optB88-vdW//rev-vdW-DF2 run on surface reaction CHC(O)CHC(C)O* + O* ⟶ CC(O)CHC(C)O* + OH* on the Rh(211) slab (remark: the same calculation in rev-vdW-DF2 missed its lab check) finished: energy barrier measured from the isolated adsorbed reactants = 1.30 eV
optB88-vdW//rev-vdW-DF2 run on conversion of surface-bound Al(CH3)3I and MoO2I into surface-bound Al(CH3)2I and MoO2(CH3)I on Mo(110) (remark: the same calculation in rev-vdW-DF2 missed its lab check; an adsorbate has partly split; a pose with a barely broken bond is lower; a bond is so stretched that an adsorbate may be little more than its pieces; close to its periodic image, so may depend on the cell's size; the path may rise further; the barrier may be far too high, as the path may not begin at the reactant's lowest pose; only an estimate, as no saddle converged; a reactant or product has no intact minimum) finished: energy barrier measured from the isolated adsorbed reactants = 0.32 eV
r²SCAN+rVV10//rev-vdW-DF2 run on elementary step AlH(CH3)2Br* + TaBr4* → Al(CH3)2Br* + TaHBr4* on Al-terminated Al3Ta(110) (remark: the same calculation in rev-vdW-DF2 missed its lab check; close to its periodic image, so may depend on the cell's size; the barrier may be too low, as DFT didn't follow the whole path; a much lower path may exist) finished: energy barrier measured from the isolated adsorbed reactants = 1.92 eV
optB88-vdW//rev-vdW-DF2 run on H2* + Cl* → HCl* + H* on the mixed nitrogen–titanium-terminated (100) surface of TiN (remark: the same calculation in rev-vdW-DF2 missed its lab check; freeing the products takes more than this barrier; a reactant or product has no intact minimum) finished: energy barrier measured from the isolated adsorbed reactants = 1.81 eV
RPBE//rev-vdW-DF2 run on N2H4* + O* → NH2NH* + OH* on Ru(0001) (9.8 O/nm² precoverage), 1.02 nm² cell (remark: the layer rearranges into a higher form than its reference, and a lower one may exist) finished: energy barrier measured from the isolated adsorbed reactants = 0.93 eV, reverse barrier referenced to the products adsorbed separately = 1.00 eV, ΔΔE_TS (covered − clean, each vs. gas phase) = 1.14 eV
optB88-vdW//rev-vdW-DF2 run on the reaction cyclo[CCH2CH2CCHCH2CH2CH]* + O* → cyclo[CCCH2CH2CCHCH2CH2]* + OH* on Ir(211) (remark: the same calculation in rev-vdW-DF2 missed its lab check; a much lower path may exist) finished: energy barrier measured from the isolated adsorbed reactants = 1.91 eV
RPBE//rev-vdW-DF2 run on surface reaction AlH2* + CuI* ⟶ AlH2I* + Cu* on the Al-terminated (001) slab of θ-phase CuAl2 (remark: the surface itself rearranges) finished: energy barrier measured from the isolated adsorbed reactants = 0.61 eV
RPBE//rev-vdW-DF2 run on elementary step Al(CH3)2* + TiF4* → Al(CH3)2F* + TiF3* on Al-terminated Al3Ti(110) (remark: the saddle has no imaginary mode on a rigid slab) finished: energy barrier measured from the isolated adsorbed reactants = 0.64 eV